DFT results

| Crystal | Symmetry | Method | Result |
|---|---|---|---|
| ordered Sc0.5In0.5N | Pna21 | DFT-LDA | mass density 5.408 g cm⁻³; average nearest-neighbour interatomic distance 2.091 angstrom; a-axis length 6.070 angstrom; b-axis length 6.999 angstrom; c lattice constant 5.430 angstrom; shortest distance between indium and a neighbouring atom 2.137 angstrom |
| Tl2SnGeCl6 | P4/mmm | DFT (PBEsol) | mass density 4.521 g cm⁻³; average nearest-neighbour interatomic distance 2.807 angstrom; a-axis length 5.303 angstrom; c lattice constant 10.62 angstrom; average nearest-neighbor distance at the 12-coordinate Tl site 3.754 angstrom |
| ordered Mg0.125Cd0.875O | Pm | DFT (PBEsol) | mass density 6.205 g cm⁻³; average nearest-neighbour interatomic distance 2.137 angstrom; a-axis length 6.139 angstrom; b-axis length 3.524 angstrom; c lattice constant 11.79 angstrom; conventional unit-cell parameter β 99.89 deg |
| PbZnTe2 | P3m1 | rVV10 | mass density 5.850 g cm⁻³; average nearest-neighbour interatomic distance 2.803 angstrom; a-axis length 4.421 angstrom; c lattice constant 8.849 angstrom; Te-site bond distance averaged over the first neighbor shell 2.861 angstrom |
| ReMoSSe3 | P3m1 | rev-vdW-DF2 | mass density 7.873 g cm⁻³; average nearest-neighbour interatomic distance 2.498 angstrom; a-axis length 3.231 angstrom; c lattice constant 12.86 angstrom; average nearest-neighbor distance at the 6-coordinate Re site 2.542 angstrom |
| VAl2 | P6/mmm | DFT (PBE) | mass density 3.927 g cm⁻³; average nearest-neighbour interatomic distance 2.576 angstrom; a-axis length 4.379 angstrom; c lattice constant 2.672 angstrom; average nearest-neighbor distance at the 3-coordinate Al site 2.528 angstrom |
| MoPb2 | P6222 | DFT-LDA | mass density 13.44 g cm⁻³; average nearest-neighbour interatomic distance 2.929 angstrom; a-axis length 5.403 angstrom; c lattice constant 7.482 angstrom; average nearest-neighbor distance at the 10-coordinate Pb site 3.051 angstrom |
| TaVMo | P3m1 | DFT (PBE) | mass density 11.43 g cm⁻³; average nearest-neighbour interatomic distance 2.694 angstrom; a-axis length 4.415 angstrom; c lattice constant 2.821 angstrom; average nearest-neighbor distance at the 8-coordinate V site 2.747 angstrom |
| ordered InSe0.75S0.25 | P3m1 | PBE+D3(BJ) | mass density 5.266 g cm⁻³; average nearest-neighbour interatomic distance 2.630 angstrom; a-axis length 3.994 angstrom; c lattice constant 16.62 angstrom; average nearest-neighbor distance at the 4-coordinate In site 2.671 angstrom |
| Mg2ZrTiO6 | P4/mmm | DFT (PBEsol) | mass density 3.817 g cm⁻³; average nearest-neighbour interatomic distance 2.071 angstrom; a-axis length 3.964 angstrom; c lattice constant 7.856 angstrom; average nearest-neighbor distance at the 12-coordinate Mg site 2.799 angstrom |
| MgSiSb2 | R-3m | DFT (PBE) | mass density 5.027 g cm⁻³; average nearest-neighbour interatomic distance 2.853 angstrom; a-axis length 3.939 angstrom; c lattice constant 21.82 angstrom; shortest distance between magnesium and a neighbouring atom 3.044 angstrom |
| Pt2PdIrSi4 | Pm | DFT (PBEsol) | mass density 11.41 g cm⁻³; average nearest-neighbour interatomic distance 2.407 angstrom; a-axis length 5.476 angstrom; b-axis length 3.558 angstrom; c lattice constant 5.983 angstrom; conventional unit-cell parameter β 90.19 deg |